{"formula": "AlI₂(ads) on Cu(111)", "xc": "rev-vdW-DF2", "d_min(Al–Cu), adsorbate Al to surface Cu [Å]": 2.44, "d_min(I–Cu), adsorbate I to surface Cu [Å]": 2.75, "maximum Al-I bond length within the adsorbate [Å]": 2.89}